We ran PBEsol ΔSCF on r²SCAN+rVV10 geometries on a surface Hf atom (bonded to 5 O, and to O of the adsorbate; 2.4 Å below the adsorbate-free surface's top heavy atom) beside reacted HCHO (turned into CH3O2 (with OH from the slab, on Hf)) on a-HfO$_{2}$ (6.7 OH/nm²) (0.84 nm⁻² coverage) (remark: its lab check passed, but had no case like this; one small patch, and a learned potential made the glass; other products may be lower; less sure for a transition metal in a compound) and found that its Hf 4f7/2 binding energy shift relative to the substrate peak is 0.34 eV.

We ran RPBE//rev-vdW-DF2 on the decomposition of adsorbed CNC(CH2)NC to adsorbed CH2CNC and CN over the ruthenium (0001) surface with 3.9 preadsorbed CN per square nanometer (1.02 nm² of surface per periodic cell) (remark: not checked against measurements; the layer rearranges into a higher form than its reference, and a lower one may exist) and found that its reaction energy with each species adsorbed separately is 0.56 eV.

When thermal ALD of Ni2Si on Ni-terminated δ-Ni2Si(100) (axes b < a < c) from NiCp(NO), then Si3H8 (doses: 10 Pa for 2 s then 100 Pa for 10 s, with 5 s purges) is calculated with a mean-field microkinetic model on r²SCAN+rVV10//rev-vdW-DF2 (worse than guessing on published processes) (remark: this model missed its lab check; the precursor already loosens a ligand as it lands; the model has no sink for the precursor's carbon, so any that stays limits growth; saturation is unsure, as dense layers rebuild the surface; self-limited growth, off the film's composition, with solid Si3N4 favoured), the net number of Ni atoms deposited per unit area per cycle at 100 °C is 1.4 atoms/nm² and the net number of Si atoms deposited per unit area per cycle at 100 °C is 2.8 atoms/nm².

We ran DD-r²SCAN on interstitial Fe in alpha-quartz SiO2 [P3221] (net spin 3 μB at charge -1 and 2 μB at charge -2, in a metastable form at charge -2) (remark: one vibration describes it poorly; from an extrapolated curve; such values missed their lab check) and found that its Huang-Rhys parameter for charge state -2, from the relaxed geometry of charge state -1 is 79.

We ran rev-vdW-DF2//r²SCAN+rVV10 on the reaction IMe → C5H7N2* + H* (by C-H scission, with the H going to the surface's N; IMe = 1,3-dimethylimidazol-2-ylidene) on bare TiN(100) (1.16 nm² cell) (remark: r2SCAN+rVV10 missed its lab check on barriers) and found that its ΔE‡ (from the adsorbed state) is 1.00 eV and its E$_{TS}$ − E(separated reactants) is -0.40 eV.

We ran rev-vdW-DF2 on an ordered monolayer of the aminosilane C22H49NSi (O-H* + R-SiMe2(NMe2) → O-SiMe2R* + HNMe2, R = octadecyl) on α-Al$_{2}$O$_{3}$(0001) (hydroxylated, 15.3 μ-OH/nm²) (grafting density 3.41 molecules/nm², 2 per simulation cell) (remark: this kind of calculation missed its lab check; such tilts were far too large) and found that its mean tilt angle θ of the tails relative to the surface normal is 50 degrees.

When Zr on Al's site in α-AlF3 [R-3c] is calculated with HSE (remark: this method missed its lab check on levels), the PL band width W(300 K) for hole capture by the 0 state is 0.83 eV.

When H atom loss from gaseous Ge$_{2}$H$_{4}$ to form GeH$_{2}$GeH (parent molecule: digermene) is calculated with ωB97M-V//ωB97X-D3(BJ) (remark: not checked against measurements), the dissociation energy at 0 K is 2.71 eV.

When the gas-phase ligand exchange Pt(MeCp)(CH3)3 + BCl3 → Pt(MeCp)(CH3)2Cl + BCl2CH3 is calculated with r²SCAN-D4//ωB97X-D3(BJ) (remark: not checked against measurements), the ΔH$_{r}$(T = 298 K) is -16.2 kJ mol⁻¹.

When wurtzite AlN with Y on 8.33% of the cation sites ((0001) film at 0% biaxial strain, one quasi-random Al44Y4N48 cell) is calculated with r²SCAN+rVV10, the ECN(Al) is 4.0, the mean bond distance of Al to its bonded neighbours is 1.899 Å, the ECN(Y) is 4.1, the mean bond distance of Y to its bonded neighbours is 2.191 Å, the ECN(N) is 3.8 and the mean bond distance of N to its bonded neighbours is 1.906 Å.

When the uptake of Cl⁻ and H⁺ by [PtCl5(OH)]²⁻ in water to form [PtCl6]²⁻ with loss of H2O is calculated with ωB97M-V/SMD//B3LYP-D4 with 12 explicit outer waters (remark: not checked against measurements, and ωB97M-V/SMD's mean absolute error on binding constants is 1.8 log units), the log K at 25 °C is 4.8 and the Δ$_{r}$G⦵(25 °C) is -27.2 kJ mol⁻¹.

We ran HSE06 on r²SCAN+rVV10 geometries on t-phase (P42/nmc) Hf$_{0.5}$Zr$_{0.5}$O$_{2}$ with Y dopants on 6.25% of cation sites and both compensating (1.56%) and uncompensated (3.12%) vacancies on the O sublattice (cell and ions relaxed to zero stress, single Hf$_{15}$Zr$_{15}$Y$_{2}$O$_{61}$ SQS cell) (remark: not checked against measurements) and found that its E$_{HOMO}$ − E$_{HOMO}$(polar Pca2_1 phase), anion-aligned is 0.47 eV and its anion-aligned conduction band edge, with the polar Pca21 phase's conduction band edge as zero is 0.47 eV.

We ran PBE0-D3(BJ)/SMD//B3LYP-D4 on the aqueous oxidation of the Ge-Si bond of Ge(OSiH3)(SiH3)2-SiH3 (a cluster model of SiGe under its native oxide) by H2O2 (3 further explicit waters, etchant at 1 mol/L, an alternative to the lowest path found, multistep oxidation) (remark: this method missed its lab check; ωB97M-V's barriers for Ge and SiGe are far above those from measured etch rates) and found that its Gibbs free energy barrier at 25 °C (largest rise from the reactants or any preceding minimum) is 95.2 kJ mol⁻¹.

We ran PBEsol (partly with r²SCAN force constants) + T-matrix and Boltzmann transport on a silver substitutional on indium (AgIn) in zinc blende InP [F$\bar{4}$3m, no. 216] (q = -2, defect density 1×10²⁰ cm⁻³, without phonon-carrier scattering) (remark: the same calculation in r2SCAN missed its lab check on dopants that give free carriers; the defect's scattering is probably a little low; the change in the bonds probably reaches beyond the atoms calculated) and found that its κ$_{L}$ reduction at 300 K is 46 % and its 300 K thermal resistivity rise due to defects is 17 m K/kW.

We ran rev-vdW-DF2 on an adlayer of N(CH3)3 on Co(0001) (0.85 nm² cell) (remark: not checked against measurements) and found that its average adsorption energy per adsorbate at a coverage of 1.2 nm⁻² (negative if bound) is -1.01 eV and its average adsorption energy per adsorbate at a coverage of 2.4 nm⁻² (negative if bound) is -0.79 eV.

We ran RPBE//rev-vdW-DF2 on the H-transfer step from adsorbed CH3CH2C(O)CHCCHCH to the Ir(211) surface, CH3CH2C(O)CHCCHCH* → CH3CH2C(O)CHCCHC* + H* (remark: not checked against measurements) and found that its reaction energy with each species adsorbed separately is -0.29 eV.

We ran r²SCAN on an O atom (bonded to 1 In, 1 Ga and 1 Zn; 3.97 Å from the defect) at an O vacancy (charge 0; the missing O was bonded to 3 In and 1 Ga; nearest metals In at 2.2 Å, Ga at 2.2 Å, In at 2.4 Å, In at 2.8 Å and In at 3.0 Å) in underdense amorphous InGaZnO$_{4}$ of density 5.53 g/cm³ (remark: such values missed their lab check; a learned potential made the glass) and found that its ¹⁷O quadrupolar coupling constant C_Q is 4.50 MHz and its asymmetry parameter of the nuclear quadrupole interaction is 0.66.

We ran scalar-relativistic r²SCAN on a pair of neutral Cl and Te atoms in vacuum (lowest-energy state found, μ > 0 for Te(δ+) polarity) and found that its dipole moment at a separation of 2 Å is -0.06 D and its dipole moment at a separation of 2.2 Å is 0.80 D.

We ran GGA-PBEsol on tetragonal (P42/nmc) Hf0.5Zr0.5O2 with Ca on 9.38% of the cation sites and compensating vacancies on 4.69% of the O sites (stress-free, one quasi-random Zr15Hf14Ca3O61 cell) (remark: the same calculation in r2SCAN+rVV10 missed its lab check; the tetragonal cell is distorted, and is tetragonal only on average; nearer to cubic than to tetragonal) and found that its mean static relative permittivity at constant strain is 26.7, its smallest principal component of the clamped static dielectric tensor is 23.4, its intermediate principal low-frequency dielectric constant at constant strain, ionic plus electronic is 27.5 and its largest principal static dielectric constant at fixed strain is 29.2.

When a-In-Ga-Zn-O (In:Ga:Zn = 1:1:2) containing an H_i defect is calculated with r²SCAN (remark: a learned potential made the glass; not checked against measurements; the RPA puts such levels lower in energy), the std. dev. among sites of the +1/-1 transition energy level (only hydride sites kept for q = -1) is 0.18 eV.

When an O atom (bonded to 1 Ga and 2 Zn; to 2 Ga and 2 Zn without the defect; 3.69 Å from the defect) at interstitial H (charge +1; as a hydroxyl; nearest metals In at 2.5 Å, Zn at 2.5 Å, Zn at 2.5 Å, Ga at 2.7 Å and Ga at 3.0 Å) in amorphous oxide with a metal composition of In:Ga:Zn = 3:1:2 is calculated with r²SCAN (remark: not checked against measurements; a learned potential made the glass; without the cell's charged background, about 0.2 eV higher per unit of positive charge; with the core hole its sign may differ), the initial-state O 1s core-level binding energy shift relative to the O average in the defect-free film is -0.24 eV and the ΔE$_{B}$(O 1s, initial state) with respect to the same site in the defect-free cell is -0.85 eV.

When magnesium- and hafnium-codoped wurtzite GaN, with 16.7% and 16.7% of cation sites occupied, respectively (cell and ions relaxed to zero stress, single Ga$_{32}$Mg$_{8}$Hf$_{8}$N$_{48}$ SQS cell) is calculated with r²SCAN+rVV10 (remark: not checked against measurements), the longitudinal sound velocity v$_{33}$^D is 6.56 km/s.

We ran LAK on r²SCAN geometries on an O atom (bonded to 1 In and 3 Zn; 3.57 Å from the defect) at interstitial H (charge +1; as a hydroxyl; nearest metals Zn at 2.3 Å, Zn at 2.5 Å, In at 2.6 Å, Zn at 2.9 Å and In at 2.9 Å) in amorphous In-Zn mixed oxide with a molar In-to-Zn ratio of 1:1 (remark: such values missed their lab check; a learned potential made the glass; the sign means little, as η is near 1) and found that its ¹⁷O quadrupolar coupling constant C_Q is -1.47 MHz.

When the gas-phase dissociative ionization e⁻ + ReOCl2 → ReCl2⁺ + O + 2 e⁻ is calculated with B2GP-PLYP-D3(BJ)//ωB97X-D3(BJ) (remark: not checked against measurements), the thermochemical onset at 0 K is 15.63 eV.

We ran PBE0-D3(BJ)//ωB97X-D3(BJ) on the gas-phase reaction WCl5 + cyclo[NHSiH2NHSiH2] → W(cyclo[NSiH2NHSiH2])Cl4 + HCl (second reactant: a molecular model of a silazane ring of two Si; surface modeled: silicon nitride) (remark: not checked against measurements; a structure keeps a stray imaginary mode; strong spin-orbit coupling is left out) and found that its ΔH$_{r}$(T = 298 K) is -45.9 kJ mol⁻¹.

We ran ωB97X-D3(BJ) on the transition state of the gas-phase oxidative addition Ni(CO)3 + CH3OH → NiH(CH3O)(CO)3 (singlet path) and found that its imaginary frequency magnitude is 540 1/cm and its net charge of the first reactant fragment from Hirshfeld population analysis is 0.25 e.

When the reaction Y(OCH3)2* + F* + Si(CH3)3(OCH3)(g) → Y(OCH3)3* + SiF(CH3)3(g) at a top Y atom (originally bonded to 8 F) on YF$_{3}$(010) surface (periodic surface cell, 1.66 nm² in area) is calculated with r²SCAN+rVV10 (remark: not checked against measurements; a state may be metastable), the reaction energy of the ligand's uptake is 0.34 eV.

We ran r²SCAN with HSE06 band edges + a hydrogenic model with r²SCAN's band mass on lithium at an interstitial site (Li$_\text{i}$) in CuAu-I GaAlAs$_{2}$ (alloy with an ordered atomic arrangement) (remark: a lower state may be missing) and found that its (+/0) defect level above the top of the valence band is 1.83 eV and its (+/0) defect level below the bottom of the conduction band is 0.02 eV.

When the reaction SiCl2(g) + Cl* → SiCl3* (insertion in a surface bond) at a surface Si atom on chlorine-covered silicon (001)-2×1 surface with its in-plane lattice parameter changed by +3.0% (slab model with a 2.51 nm² lateral cell) is calculated with HSE06-D3(BJ)//r²SCAN+rVV10 (remark: not checked against measurements), the transition-state energy relative to the adsorbed state is 0.27 eV, the saddle-point energy relative to the separated reactants is -0.09 eV, the ΔE‡_rev is 1.83 eV and the overall activation energy, largest rise from any state to a later one is 0.27 eV.

When the elementary step CHC(O)O* + O* → CC(O)O* + OH* on Mo(321) is calculated with optB88-vdW//rev-vdW-DF2 (remark: not checked against measurements), the reaction energy with each species adsorbed separately is 0.24 eV.

We ran optB88-vdW//rev-vdW-DF2 on ScB12 [Fm-3m] (remark: not checked against measurements) and found that its harmonic formation free energy at 200 °C is -0.248 eV/atom, its harmonic formation free energy at 300 °C is -0.250 eV/atom and its harmonic formation free energy at 400 °C is -0.252 eV/atom.

We ran scalar-relativistic r²SCAN on a pair of neutral Sc and Ta atoms in vacuum (lowest electronic state obtained, classical binary collision, repulsive part of the potential only, tantalum on scandium at rest, incident energy in the lab frame) (remark: not checked against measurements) and found that its nuclear stopping cross section per target atom at a projectile energy of 503 eV is 655 eV Å², its nuclear stopping cross section per target atom at a projectile energy of 1508 eV is 1250 eV Å², its nuclear stopping cross section per target atom at a projectile energy of 5025 eV is 2330 eV Å² and its nuclear stopping cross section per target atom at a projectile energy of 15075 eV is 3700 eV Å².